DFT results

Formula & Space group & Case & Theory & Remark & Result \\
\hline
SiH$_{2}$Cl$_{2}$ adsorbed on Si-terminated CoSi$_{2}$(111) precovered with 3.4 ethylcyclopentadienyl (EtCp) per nm² & - & 1.49 nm² cell & RPBE//rev-vdW-DF2 & the same calculation in rev-vdW-DF2 missed its lab check on clean surfaces; the layer has a lower arrangement that the search missed; the clean surface's cell may differ in width & ΔE$_{ads}$ relative to the clean surface (positive = weaker adsorption) 0.07 eV \\
α-AlF$_{3}$(01-12) at its fivefold-coordinated site & - & reaction Al(OH)* + 2 F* → Al vacancy + AlF2(OH)(g) at a top Al atom (originally bonded to 5 F), 1.92 nm² cell & HSE06-D3(BJ)//r²SCAN+rVV10 & not checked against measurements & E$_{des}$(etch product) 5.60 eV \\
the reaction (CH3)3CNH2* → CH3C(CH2)(CH3)NH2* + H* on Ru(0001) precovered with 0.6 cymene per nm² & - & 1.59 nm² cell, cymene: p-cymene & r²SCAN+rVV10//rev-vdW-DF2 & the same calculation in rev-vdW-DF2 missed its lab check on clean surfaces' barriers; the clean surface's cell may differ in width & transition-state destabilisation relative to the clean surface, both energies referenced to the gas (positive = less stable) 0.31 eV \\
gallium mononitride & - & arsenic on the nitrogen site next to fluorine on the nitrogen site, net spin 0 μB at charge +2 and 1 μB at charge +1, in a metastable form at charge +2 & HSE06 hybrid DFT & one charge is never the lowest (negative U); such barriers missed their lab check, and real ones can be far lower & ΔE$_{b}$ for hole capture, q = +1 (classical, from potential energy curves along the configuration coordinate) 0.32 eV \\
Zr-substituted α-Ga$_{2}$O$_{3}$ (R-3c, 1.56% Zr on the Ga site, 6.5×10²⁰ cm⁻³) & - & periodic array of neutral dopants, at the undoped r2SCAN lattice, no spin-orbit coupling & r2SCAN meta-GGA & not checked against measurements & change in VBM energy due to doping, with the host atom cores as reference -0.029 eV; unfolded spectral weight of the valence band maximum 97 %; percentage contribution of zirconium to the valence band maximum (VBM) 0.0 %; ΔE$_{C}$ on doping (host-core aligned) 0.030 eV; spectral weight retained by the conduction band edge 98 %; Zr character at the bottom of the conduction band 0.2 % \\
an O vacancy near the interface of amorphous SiO2 on β-Ga2O3(010) & - & 2.4 Å into the β-Ga2O3 from interface 1, at a site bonded to 4 Ga & HISS & one site in one model; a metastable level in HSE06; the same calculation in HSE06 missed its lab check & (+2/+1) charge transition level above the VBM of β-Ga$_{2}$O$_{3}$ 4.43 eV; (+1/0) charge transition level above the VBM of β-Ga$_{2}$O$_{3}$ 3.65 eV \\
H$_{2}$ adsorbate on RhSi(011) in the MnP structure type (axis setting b < a < c), Si-terminated and precovered with 12.6 Si atoms per nm² & - & 1.58 nm² cell & r²SCAN+rVV10//rev-vdW-DF2 & the same calculation in rev-vdW-DF2 missed its lab check on clean surfaces; the search may have missed a lower arrangement of the layer & energy of adsorption (negative = exothermic) -0.06 eV; ΔE$_{ads}$ relative to the clean surface (positive = weaker adsorption) -0.01 eV \\
amorphous indium gallium oxide with an atomic In:Ga ratio of 1:2 & - & Ga atom (bonded to 4 O at 1.82 to 1.96 Å), defect-free, quenched sample 6 & r2SCAN meta-GGA & such values missed their lab check; a learned potential made the glass; the sign means little, as η is near 1 & ⁷¹Ga QCC (C_Q) 32.1 MHz; asymmetry parameter η of the electric field gradient tensor 0.98 \\
zinc monoxide & - & silver on the zinc site next to sodium on the zinc site, charge -1, spin 1/2, about Cs symmetry, nucleus: Ag with 4 O at 2.02 to 2.26 Å, part of the defect and with the most spin & HSE06 hybrid DFT & transition-metal guests' couplings missed their lab check; sensitive to the k-mesh; rough, as it's sensitive to the k-mesh; the orbital term is left out, and may be large & principal ¹⁰⁷Ag hyperfine coupling constant of smallest magnitude -37.2 MHz; principal ¹⁰⁷Ag hyperfine coupling constant of intermediate magnitude 46.1 MHz; largest-magnitude principal value of the ¹⁰⁷Ag hyperfine tensor 54.3 MHz; core-polarization contribution to the ¹⁰⁷Ag Fermi-contact hyperfine term 15.2 MHz \\
hydroxylated α-Al2O3(0001), with 15.3 bridging OH per nm² & - & C atom (in a molecule with no bond to the surface; bonded to O and 3 C; one of 4 alike) of intact adsorbed Hf(OtBu)4, coverage 0.73 per nm² & PBEsol ΔSCF on r²SCAN+rVV10 geometries & not checked against measurements & core-level C 1s binding-energy shift (relative to C bonded to O and 3 C in gaseous Hf(OtBu)4) -0.68 eV \\
hexagonal GaN (P63mc) with Bi substituting for 2.78% of the N atoms (1.2×10²¹ cm⁻³) & - & periodic array of neutral dopants, at the undoped r2SCAN lattice, no spin-orbit coupling & r2SCAN meta-GGA & not checked against measurements & computed average energy of the next-to-lowest dopant band within the band gap, referenced to the valence-band maximum 1.35 eV; computed E$_{min}$ − E$_{VBM}$ of the second-lowest impurity band in the gap 1.21 eV; computed E$_{top}$(second-lowest impurity band, in gap) − E$_{VBM}$ 1.55 eV; filling of the second-lowest dopant-induced band in the gap 100 %; on-site Bi contribution to the second-lowest impurity band in the forbidden gap 33 %; share of the second-lowest impurity band in the gap residing on Bi's neighboring atoms 19 % \\
PH$_{3}$ on α-cristobalite SiO$_{2}$ (101) with 4.9 NH$_{2}$ per square nanometre & - & coverage 0.61 per nm², intact & rev-vdW-DF2//r²SCAN+rVV10 & not checked against measurements; the surface is metastable, as it has a lower form & adsorption energy, defined as E(adsorbate/surface) − E(surface) − E(free adsorbate) -0.26 eV \\
m-zirconium(IV) oxide & - & gallium on the zirconium site next to nitrogen on the oxygen site, charge +1, spin 1/2, on the O site with 3 Zr at a mean 2.09 Å, about C1 symmetry, nucleus: Zr with 7 O at 2.01 to 2.38 Å and 1 N at 2.95 Å, 2.95 Å from the atom with the most spin & HSE06 hybrid DFT & this charge is never the stable one; the isotropic part lacks core polarization & Zr-91 spin-dipolar hyperfine constant A$_{dip}$ (A∥ = A$_{iso}$ + 2A_dip) -1.70 MHz \\
C & Fd-3m & Be on C's site next to interstitial H, charge 0, spin 1/2, about Cs symmetry, nucleus: Be with 1 H at 1.25 Å and 4 C at 1.58 to 1.87 Å, part of the defect, 1.8 Å from the atom with the most spin & r²SCAN on HSE06 geometries & probably depends on the cell's size & ⁹Be Fermi contact parameter -0.29 MHz; dipolar hyperfine coupling constant T of ⁹Be (A∥ = a$_{iso}$ + 2T) -2.13 MHz; beryllium-9 nuclear quadrupole coupling constant (NQCC) -2.35 MHz; atomic spin population (Voronoi partitioning) 0.058 electrons \\
pristine β-Si$_{3}$N$_{4}$(0001) & - & F atom (bonded to N; one of 3 alike) of intact adsorbed NF3, coverage 0.67 per nm² & r²SCAN ΔSCF on r²SCAN+rVV10 geometries & its lab check passed, but had no case like this; the surface is metastable, as it has a lower form; at best metastable, as a reacted form is lower; less sure, as electrons probably drifted into a level that the hole pulls down & E$_{B}$(F 1s) (adsorbate-free surface E$_{vac}$ = 0, calibrated to one experimental line) 693.96 eV \\
amorphous In-Ga-Zn-O (In:Ga:Zn = 2:1:1) & - & Zn atom (bonded to 4 O at 1.97 to 2.03 Å), defect-free, quenched sample 8 & HSE06 on r²SCAN geometries & such values missed their lab check; a learned potential made the glass & C_Q(⁶⁷Zn) 22.7 MHz \\